Calculations on single Sn atom on free-standing monolayer 1H-MoS2 with one S of the top layer substituted by O (transition-state structure for through-plane migration across the sheet) with r2SCAN+rVV10 yield a height relative to the layer mid-plane (negative below) of -1.16 angstrom, an electrons lost by Sn according to Bader charge analysis of 1.07 e, a local magnetic moment on the Sn atom from Hirshfeld partitioning of 0.00 Bohr magnetons, a spin moment of the whole cell (N↑ − N↓) of 0 Bohr magnetons, a shortest Sn-S distance of 2.25 angstrom and a shortest Sn-Mo distance of 2.52 angstrom. Calculations on Mn adatom on a free-standing 1H-NbS2 monolayer containing a single top-layer S vacancy (relaxed adsorption configuration, approached from below) with rev-vdW-DF2 (remark: the same calculation in r2SCAN+rVV10 missed its lab check) yield a height relative to the layer mid-plane (negative below) of -2.11 angstrom. Calculations on single Na atom on unsupported 1H-phase WSe2 monolayer with one W atom removed (relaxed adsorption configuration, approached from below) with r2SCAN+rVV10 (remark: this method missed its lab check) yield a height relative to the layer mid-plane (negative below) of -3.57 angstrom. Calculations on single Ga atom on free-standing monolayer 1H-MoS2 with one S of the top layer substituted by O (transition-state structure for through-plane migration across the sheet) with r2SCAN+rVV10 yield a height relative to the layer mid-plane (negative below) of -1.54 angstrom, an electrons lost by Ga according to Bader charge analysis of 0.87 e, a local magnetic moment on the Ga atom from Hirshfeld partitioning of 0.01 Bohr magnetons, a spin moment of the whole cell (N↑ − N↓) of 1 Bohr magnetons, a shortest Ga-S distance of 2.10 angstrom and a shortest Ga-Mo distance of 2.35 angstrom. With r2SCAN+rVV10, we obtain for one Bi atom on a substrate-free GaSe single layer with an isolated Se vacancy in the uppermost Se plane (binding site reached from above the sheet) (remark: this method missed its lab check) a height relative to the layer mid-plane (negative below) of 2.97 angstrom. Calculations on one selenium atom on suspended monolayer 1H-WS2 with a single top-side sulfur vacancy (at the TS for diffusion through the layer) with r2SCAN+rVV10 (remark: bonds of the sheet break open; the guest pulls one of the sheet's atoms from its place) yield a height above the sheet's mid-plane of -0.02 Å, an atoms-in-molecules (Bader) charge of the selenium atom of -0.55 e, a magnetic moment in the PAW sphere of Se of 0.00 μB, a minimum guest-to-sheet selenium–tungsten distance r_min of 2.30 angstrom, a maximum atomic displacement in the sheet of 1.26 angstrom and a sheet deformation energy of 8.65 eV. With r2SCAN+rVV10, we obtain for Ca adatom on a free-standing 1H-MoSe2 monolayer containing a single top-layer Se vacancy (binding site reached from above the sheet) (remark: this method missed its lab check) a height relative to the layer mid-plane (negative below) of 2.50 angstrom. Calculations on one Sn atom on free-standing monolayer 1T-SnS2 with one S vacancy in the upper face (where it lands from below) with r2SCAN+rVV10 (remark: this method missed its lab check) yield a height relative to the layer mid-plane (negative below) of -3.31 angstrom. With r2SCAN+rVV10, we obtain for Mo adatom on freestanding h-BN (monolayer) with a Stone-Wales bond-rotation defect (relaxed adsorption configuration, approached from below) (remark: this method missed its lab check; the atom heals the defect) a height relative to the layer mid-plane (negative below) of -1.49 angstrom. Calculations on one Li atom on free-standing monolayer 1H-WS2 with O in place of one S of the upper face (at the transition state for passing through) with r2SCAN+rVV10 yield a height relative to the layer mid-plane (negative below) of -0.15 angstrom, an electrons lost by Li according to Bader charge analysis of 0.80 e, a local magnetic moment on the Li atom from Hirshfeld partitioning of 0.03 Bohr magnetons, a spin moment of the whole cell (N↑ − N↓) of 1 Bohr magnetons, a shortest Li-O distance of 2.02 angstrom and a shortest Li-W distance of 2.13 angstrom. Calculations on single W atom on free-standing monolayer 1H-WS2 with one S of the top layer substituted by O (binding site reached from above the sheet) with r2SCAN+rVV10 (remark: this method missed its lab check) yield a height relative to the layer mid-plane (negative below) of 2.07 angstrom. With r2SCAN+rVV10, we obtain for single Hf atom on free-standing ML h-BN with an B-rich 5-7 tilt grain boundary (B-B bonds, misorientation 21.8°) (at its most stable site) a height relative to the layer mid-plane (negative below) of -1.75 angstrom, an electrons lost by Hf according to Bader charge analysis of 0.91 e, a local magnetic moment on the Hf atom from Hirshfeld partitioning of 1.67 Bohr magnetons, a spin moment of the whole cell (N↑ − N↓) of 2 Bohr magnetons, a shortest Hf-B distance of 2.31 angstrom and a shortest Hf-N distance of 2.40 angstrom. With r2SCAN+rVV10, we obtain for one Cr atom on free-standing monolayer 1T-SnS2 with one S vacancy in the upper face (at the transition state for passing through) a height relative to the layer mid-plane (negative below) of 0.63 angstrom, an electrons lost by Cr according to Bader charge analysis of 1.03 e, a local magnetic moment on the Cr atom from Hirshfeld partitioning of 2.42 Bohr magnetons, a spin moment of the whole cell (N↑ − N↓) of 2 Bohr magnetons, a shortest Cr-S distance of 2.24 angstrom and a shortest Cr-Sn distance of 2.55 angstrom. Calculations on 1T-PtSe2 monolayer, free-standing, with one top-side Se point vacancy and one Na atom (relaxed adsorption configuration, approached from below) with r2SCAN+rVV10 (remark: this method missed its lab check) yield a height relative to the layer mid-plane (negative below) of -3.14 angstrom. With r2SCAN+rVV10, we obtain for one Cr atom on free-standing monolayer 1H-WSe2 with O in place of one Se of the upper face (at the transition state for passing through) a height relative to the layer mid-plane (negative below) of -1.09 angstrom, an electrons lost by Cr according to Bader charge analysis of 0.82 e, a local magnetic moment on the Cr atom from Hirshfeld partitioning of 1.71 Bohr magnetons, a spin moment of the whole cell (N↑ − N↓) of 0 Bohr magnetons, a shortest Cr-W distance of 2.27 angstrom and a shortest Cr-Se distance of 2.31 angstrom. With r2SCAN+rVV10, we obtain for Ir adatom on a free-standing 1H-MoTe2 monolayer containing a single top-layer Te vacancy (relaxed adsorption configuration, approached from below) (remark: this method missed its lab check) a height relative to the layer mid-plane (negative below) of -2.77 angstrom.